Computed values

| Compound | Case | Theory | Remark | log10 of the ZPE-corrected reverse rate constant in s⁻¹ at 125 °C | log10 of the ZPE-corrected reverse rate constant in s⁻¹ at 400 °C |
|---|---|---|---|---|---|
| host O atom near the interface of a-HfO₂ on a-In₂O₃ | 6.5 Å into the amorphous In2O3 from interface 1, total charge +1, reaction: O-H → H on another O, sought towards the channel's middle | HSE06 + transition-state theory with a kT/h prefactor | one path at one site in one model; the products have a lower arrangement; not checked against measurements | 10.1 | 11.5 |
| Si₂N₂O/Si(001) | Si dangling bond (backed by three Si, a centre of the Pb family) near the interface, 0.8 Å into the Si from interface 1, total charge 0, reaction: Si• + HF → Si-F + H | r2SCAN + transition-state theory with a kT/h prefactor | one path at one site in one model; the released atom ends up bonded, not free; an end point may not be fully relaxed; not checked against measurements | -9.1 | 0.1 |
| an O vacancy near the interface of amorphous HfO2 on amorphous InGaZn4O7 | 6.7 Å into the amorphous InGaZn4O7 from interface 1, total charge +2, reaction: H in the O vacancy + H on a nearby anion → the vacancy + H2 | HSE06 + transition-state theory with a kT/h prefactor | one path at one site in one model; not checked against measurements | 8.1 | 10.3 |
| regular arsenic-arsenic bond near the interface of Al₂O₃ with the arsenic-terminated (001) face of In₀.₅Ga₀.₅As | 1.2 Å into the In0.5Ga0.5As from interface 1, the upper As-terminated (001) face of In0.5Ga0.5As against Al2O3, total charge +1, reaction: among the atoms of As-H-As, a step that breaks As-As and As-H and forms As-As, O-H and Al-O | HISS + transition-state theory with a kT/h prefactor | one path at one site in one model; a more direct path may be much lower; more than one step, with one saddle converged; the products have a lower arrangement; not checked against measurements | 9.7 | 11.3 |
| threefold-coordinated Si atom with one dangling bond and three O neighbours, near the interface between SiO₂ and Si₀.₇₅Ge₀.₂₅(110) strained to the Si lattice | 4.3 Å into the amorphous SiO2 from interface 2, total charge 0, reaction: Si• + H2O → Si-OH + H | r2SCAN+rVV10 + transition-state theory with a kT/h prefactor | one path at one site in one model; an end point may not be fully relaxed; not checked against measurements | 0.1 | 5.6 |
| regular O atom near the interface of amorphous Al2O3 on ZnO(11-20) | 0.8 Å into the amorphous Al2O3 from interface 2, total charge +1, reaction: O-H → H on another O, sought towards the channel's middle | HISS + transition-state theory with a kT/h prefactor | one path at one site in one model; the products have a lower arrangement; not checked against measurements | 1.2 | 6.2 |
| an N dangling bond (backed by two Si) near the interface of Si3N4 on the polar faces of GaN | 2.7 Å into the amorphous Si3N4 from interface 1, the Ga face, (0001), of GaN against Si3N4, total charge 0, reaction: N-H + H′2 → N-H′ + HH′ | HISS + transition-state theory with a kT/h prefactor | one path at one site in one model; the bonds that change differ from those named; an end point may not be fully relaxed; more than one step, with one saddle converged; not checked against measurements | -5.1 | 2.5 |
| a regular O atom near the interface of amorphous Al2O3 on amorphous InGa3Zn2O8 | 3.9 Å into the amorphous InGa3Zn2O8 from interface 2, total charge +1, reaction: O-H → H on another O, sought towards the channel's middle | HISS + transition-state theory with a kT/h prefactor | one path at one site in one model; not checked against measurements | 1.4 | 6.4 |
| an N vacancy near the interface of Si3N4 on Si(001) | 0.3 Å into the amorphous Si3N4 from interface 1, total charge +1, reaction: among the atoms of the N vacancy + H2, a step that breaks H-H and forms Si-H, Si-N and Si-H | HSE06 + transition-state theory with a kT/h prefactor | one path at one site in one model; a more direct path may be much lower; not checked against measurements | -15.3 | -3.5 |
| near-interface Ga dangling bond with three N back-bonds at Al₂O₃/Al₀.₂₅Ga₀.₇₅N(0001) | 0.9 Å into the Al0.25Ga0.75N from interface 1, the Ga face, (0001), of Al0.25Ga0.75N against Al2O3, total charge 0, reaction: Ga• + H2O → Ga-OH + H | HISS + transition-state theory with a kT/h prefactor | one path at one site in one model; the released atom ends up bonded, not free; not checked against measurements | 6.4 | 9.3 |
| near-interfacial V_O in an amorphous HfO₂/InGaZnO₄ bilayer, both layers amorphous | 0.0 Å into the amorphous HfO2 from interface 1, total charge +2, reaction: H in the O vacancy + H on a nearby anion → the vacancy + H2 | HSE06 + transition-state theory with a kT/h prefactor | one path at one site in one model; may include a change elsewhere in the stack; the products have a lower arrangement; not checked against measurements | 4.8 | 8.4 |
| non-defect Ge–Ge bond near the interface of Ge(001) covered by GeO₂ | 1.1 Å into the Ge from interface 1, total charge 0, reaction: Ge-Ge + H2 → Ge-H + H-Ge | r2SCAN + transition-state theory with a kT/h prefactor | one path at one site in one model; not checked against measurements | -4.5 | 2.8 |
| an O vacancy near the interface of monoclinic HfO2(001) on amorphous SiO2 | 6.0 Å into the amorphous SiO2 from interface 1, total charge 0, reaction: Si-Si + H2 → Si-H + H-Si | r2SCAN + transition-state theory with a kT/h prefactor | one path at one site in one model; an end point may not be fully relaxed; not checked against measurements | -17.5 | -4.9 |
| O_3≡Si• defect near the interface of SiO₂ on the polar faces of 4H-SiC | 4.6 Å into the amorphous SiO2 from interface 1, the Si face, (0001), of 4H-SiC against SiO2, total charge 0, reaction: Si• + HF → Si-F + H | r2SCAN+rVV10 + transition-state theory with a kT/h prefactor | one path at one site in one model; the released atom ends up bonded, not free; an end point may not be fully relaxed; more than one step, with one saddle converged; not checked against measurements | -38.0 | -17.0 |
| Si dangling bond back-bonded to two Si and one O near the HfSiO₄/Si(001) interface | 0.6 Å into the Si from interface 2, the lower (001) face of Si against HfSiO4, total charge 0, reaction: Si• + H2O → Si-OH + H | RPBE + transition-state theory with a kT/h prefactor | one path at one site in one model; the bonds that change differ from those named; the released atom ends up bonded, not free; the products have a lower arrangement; not checked against measurements | 7.5 | 9.9 |
| an O vacancy near the interface of amorphous Al2O3 on amorphous InGaZnO4 | 2.4 Å into the amorphous InGaZnO4 from interface 1, total charge +2, reaction: H in the O vacancy + H on a nearby anion → the vacancy + H2 | HISS + transition-state theory with a kT/h prefactor | one path at one site in one model; not checked against measurements | 8.9 | 10.8 |